Simulation summary

- a-Zr$_{0.9}$Zn$_{0.1}$O$_{1.9}$–GaN interface: dielectric-dependent PBE0 (remark: a learned potential made the glass) theoretical band-gap energy of the gate insulator 5.538 eV